Simulation summary

Calculations on Zn-Hf co-doped wurtzite GaN with 16.7% Zn and 16.7% Hf on the cation sites ((0001) film, -2% biaxial strain, one Ga32Zn8Hf8N48 SQS, single-domain) with PBEsol (remark: not checked against measurements) yield a piezoelectric constant e33 of 0.91 C/m², a piezoelectric constant e31 of -0.63 C/m², a piezoelectric constant e15 of -0.38 C/m² and a piezoelectric constant e31,f of a clamped film of -0.98 C/m².
With r2SCAN+rVV10, we obtain for polar orthorhombic (Pca21) ZrO2 with Sr on 9.38% of the cation sites and compensating vacancies on 4.69% of the O sites (stress-free, one quasi-random Zr29Sr3O61 cell, single domain, axis 1 the long one and 3 along the polarization as counted from fluorite) (remark: not checked against measurements) a piezoelectric constant e33 of -1.24 C/m², a piezoelectric constant e31 of 0.08 C/m², a piezoelectric constant e32 of -1.08 C/m², a piezoelectric constant e15 of 0.30 C/m² and a piezoelectric constant e24 of 0.75 C/m².
Calculations on Mg-Hf co-doped wurtzite AlN with 8.33% Mg and 8.33% Hf on the cation sites (single-domain, fully relaxed Al40Mg4Hf4N48 supercell, one special quasi-random structure) with LDA (remark: not checked against measurements) yield a piezoelectric constant e33 of 2.07 C/m², a piezoelectric constant e31 of -0.73 C/m², a piezoelectric constant e15 of -0.35 C/m² and a piezoelectric constant e31,f of a clamped film of -1.60 C/m².
Calculations on Zn-Ta co-doped wurtzite AlN with 33.3% Zn and 16.7% Ta on the cation sites (single-domain, fully relaxed Al24Zn16Ta8N48 supercell, one special quasi-random structure) with PBEsol (remark: not checked against measurements; linear only in small strains) yield a piezoelectric constant e33 of 2.30 C/m², a piezoelectric constant e31 of -0.25 C/m², a piezoelectric constant e15 of -0.23 C/m² and a piezoelectric constant e31,f of a clamped film of -1.50 C/m².
With LDA, we obtain for polar orthorhombic (Pca21) ZrO2 with Mg on 3.12% of the cation sites and compensating vacancies on 1.56% of the O sites ((001) film at +3% biaxial strain, one quasi-random Zr31MgO63 cell, single domain, axis 1 the long one and 3 along the polarization as counted from fluorite) (remark: not checked against measurements) a piezoelectric constant e33 of -2.41 C/m², a piezoelectric constant e31 of -2.80 C/m², a piezoelectric constant e32 of -2.12 C/m², a piezoelectric constant e15 of -0.56 C/m² and a piezoelectric constant e24 of 0.52 C/m².
Calculations on wurtzite GaN with Sc on 25% of the cation sites ((0001) film at +1% biaxial strain, one quasi-random Ga36Sc12N48 cell, single domain) with LDA (remark: not checked against measurements) yield a piezoelectric constant e33 of 1.89 C/m², a piezoelectric constant e31 of -0.50 C/m², a piezoelectric constant e15 of -0.24 C/m² and a piezoelectric constant e31,f of a clamped film of -1.42 C/m².
Calculations on wurtzite AlN with Zn on 4.17% of the cation sites and Hf on 4.17% of the cation sites (stress-free, one quasi-random Al44Zn2Hf2N48 cell, single domain) with LDA (remark: not checked against measurements) yield a piezoelectric constant e33 of 1.77 C/m², a piezoelectric constant e31 of -0.68 C/m², a piezoelectric constant e15 of -0.36 C/m² and a piezoelectric constant e31,f of a clamped film of -1.30 C/m².
Calculations on polar orthorhombic (Pca21) ZrO2 with La on 3.12% of the cation sites and F on 1.56% of the anion sites (stress-free, one quasi-random Zr31LaO63F cell, single domain, axis 1 the long one and 3 along the polarization as counted from fluorite) with HSE06 (remark: not checked against measurements) yield a piezoelectric constant e33 of -1.45 C/m², a piezoelectric constant e31 of -2.11 C/m², a piezoelectric constant e32 of -1.76 C/m², a piezoelectric constant e15 of -0.35 C/m² and a piezoelectric constant e24 of 0.65 C/m².
Calculations on Gd-substituted wurtzite AlN (41.7% cation-site substitution) (single-domain, fully relaxed Al28Gd20N48 supercell, one special quasi-random structure) with LDA (remark: not checked against measurements) yield a piezoelectric constant e33 of 2.05 C/m², a piezoelectric constant e31 of -0.75 C/m², a piezoelectric constant e15 of -0.46 C/m² and a piezoelectric constant e31,f of a clamped film of -1.99 C/m².
With LDA, we obtain for wurtzite-phase Al0.67Sc0.33N in which 4.17% of the anions are replaced by carbon and 4.17% by oxygen (single-domain, fully relaxed Al32Sc16C2N44O2 supercell, one special quasi-random structure) (remark: not checked against measurements) a piezoelectric constant e33 of 2.95 C/m², a piezoelectric constant e31 of -0.83 C/m², a piezoelectric constant e15 of -0.26 C/m² and a piezoelectric constant e31,f of a clamped film of -2.96 C/m².
Calculations on In-La co-doped wurtzite AlN with 4.17% In and 4.17% La on the cation sites (single-domain, fully relaxed Al44In2La2N48 supercell, one special quasi-random structure) with PBEsol (remark: not checked against measurements) yield a piezoelectric constant e33 of 1.55 C/m², a piezoelectric constant e31 of -0.62 C/m², a piezoelectric constant e15 of -0.43 C/m² and a piezoelectric constant e31,f of a clamped film of -1.13 C/m².
With r2SCAN+rVV10, we obtain for polar orthorhombic (Pca21) Hf0.5Zr0.5O2 with Dy on 18.8% of the cation sites and compensating vacancies on 4.69% of the O sites (stress-free, one quasi-random Hf13Zr13Dy6O61 cell, single domain, axis 1 the long one and 3 along the polarization as counted from fluorite) (remark: not checked against measurements; the polar phase is strongly distorted; a more distorted form of the stress-free polar phase is lower; functionals disagree widely) a piezoelectric constant e33 of -0.23 C/m².
Calculations on orthorhombic Pca2₁ HfO2 ((001) film with εxx = εyy = +1% in the film plane, monodomain, index 1 for the long axis, index 3 for the polarization direction relative to fluorite) with r2SCAN+rVV10 (remark: not checked against measurements) yield a piezoelectric constant e33 of -1.69 C/m², a piezoelectric constant e31 of -2.08 C/m², a piezoelectric constant e32 of -1.54 C/m², a piezoelectric constant e15 of -0.37 C/m² and a piezoelectric constant e24 of 0.56 C/m².
With r2SCAN, we obtain for wurtzite AlN with Sc on 41.7% of the cation sites ((0001) film at -2% biaxial strain, one quasi-random Al28Sc20N48 cell, single domain) (remark: not checked against measurements) a piezoelectric constant e33 of 1.87 C/m², a piezoelectric constant e31 of -0.75 C/m², a piezoelectric constant e15 of -0.35 C/m² and a piezoelectric constant e31,f of a clamped film of -1.85 C/m².
With r2SCAN+rVV10, we obtain for Nd-substituted wurtzite AlN (4.17% cation-site substitution) (single-domain, fully relaxed Al46Nd2N48 supercell, one special quasi-random structure) (remark: not checked against measurements) a piezoelectric constant e33 of 1.52 C/m², a piezoelectric constant e31 of -0.58 C/m², a piezoelectric constant e15 of -0.38 C/m² and a piezoelectric constant e31,f of a clamped film of -1.04 C/m².
Calculations on polar orthorhombic (Pca21) ZrO2 with Mn on 6.25% of the cation sites and compensating vacancies on 3.12% of the O sites (stress-free, one quasi-random Zr30Mn2O62 cell, single domain, axis 1 the long one and 3 along the polarization as counted from fluorite) with PBEsol (remark: not checked against measurements) yield a piezoelectric constant e33 of -1.26 C/m², a piezoelectric constant e31 of -1.30 C/m², a piezoelectric constant e32 of -1.68 C/m², a piezoelectric constant e15 of -0.19 C/m² and a piezoelectric constant e24 of 0.66 C/m².
Calculations on polar orthorhombic (Pca21) ZrO2 with Ce on 6.25% of the cation sites (one Zr30Ce2O64 quasi-random supercell as a single-domain (111) film, equibiaxial strain of -1%, Voigt axes set with 1 on the long axis and 3 on the polarization vector counted from the fluorite structure) with PBEsol (remark: not checked against measurements) yield a piezoelectric constant e33 of -1.82 C/m², a piezoelectric constant e31 of -1.28 C/m², a piezoelectric constant e32 of -1.81 C/m², a piezoelectric constant e15 of -0.16 C/m² and a piezoelectric constant e24 of 0.80 C/m².
With r2SCAN+rVV10, we obtain for wurtzite GaN with Sr on 12.5% of the cation sites and Sn on 12.5% of the cation sites (stress-free, one quasi-random Ga36Sr6Sn6N48 cell, single domain) (remark: not checked against measurements; the gap is narrow, which makes responses unsure) a piezoelectric constant e33 of 0.78 C/m², a piezoelectric constant e31 of -0.43 C/m², a piezoelectric constant e15 of -0.33 C/m² and a piezoelectric constant e31,f of a clamped film of -0.70 C/m².
With r2SCAN, we obtain for Mg-Ge co-doped wurtzite GaN with 4.17% Mg and 4.17% Ge on the cation sites (single-domain, fully relaxed Ga44Mg2Ge2N48 supercell, one special quasi-random structure) (remark: not checked against measurements) a piezoelectric constant e33 of 0.75 C/m², a piezoelectric constant e31 of -0.41 C/m², a piezoelectric constant e15 of -0.29 C/m² and a piezoelectric constant e31,f of a clamped film of -0.59 C/m².
With r2SCAN+rVV10, we obtain for wurtzite GaN with Sc on 33.3% of the cation sites ((0001) film at +1% biaxial strain, one quasi-random Ga32Sc16N48 cell, single domain) (remark: not checked against measurements) a piezoelectric constant e33 of 2.11 C/m², a piezoelectric constant e31 of -0.51 C/m², a piezoelectric constant e15 of -0.20 C/m² and a piezoelectric constant e31,f of a clamped film of -1.73 C/m².
Calculations on polar orthorhombic (Pca21) HfO2 with Cd on 9.38% of the cation sites and compensating vacancies on 4.69% of the O sites (unstressed, one Hf29Cd3O61 special quasi-random structure, single-domain, long axis labelled 1, positive 3 along the polarization relative to the fluorite parent phase) with LDA (remark: not checked against measurements) yield a piezoelectric constant e33 of -1.14 C/m², a piezoelectric constant e31 of -0.48 C/m², a piezoelectric constant e32 of -1.11 C/m², a piezoelectric constant e15 of 0.25 C/m² and a piezoelectric constant e24 of 0.60 C/m².
With LDA, we obtain for Na-Ga co-doped wurtzite ZnO with 4.17% Na and 4.17% Ga on the cation sites (single-domain, fully relaxed Zn44Na2Ga2O48 supercell, one special quasi-random structure) (remark: not checked against measurements) a piezoelectric constant e33 of 1.29 C/m², a piezoelectric constant e31 of -0.66 C/m², a piezoelectric constant e15 of -0.51 C/m² and a piezoelectric constant e31,f of a clamped film of -1.33 C/m².
With PBEsol, we obtain for wurtzite Al0.75Sc0.25N with Ca on 4.17% of the cation sites and O on 4.17% of the anion sites (stress-free, one quasi-random Al34Sc12Ca2N46O2 cell, single domain) (remark: not checked against measurements) a piezoelectric constant e33 of 2.37 C/m², a piezoelectric constant e31 of -0.74 C/m², a piezoelectric constant e15 of -0.30 C/m² and a piezoelectric constant e31,f of a clamped film of -2.15 C/m².
With r2SCAN+rVV10, we obtain for polar orthorhombic (Pca21) Hf0.5Zr0.5O2 with Ca on 9.38% of the cation sites and compensating vacancies on 4.69% of the O sites (unstressed, one Zr15Hf14Ca3O61 special quasi-random structure, single-domain, long axis labelled 1, positive 3 along the polarization relative to the fluorite parent phase) (remark: not checked against measurements; a more distorted form of the stress-free polar phase is lower) a piezoelectric constant e33 of -0.65 C/m², a piezoelectric constant e31 of 1.72 C/m², a piezoelectric constant e32 of -2.23 C/m², a piezoelectric constant e15 of 0.24 C/m² and a piezoelectric constant e24 of 0.65 C/m².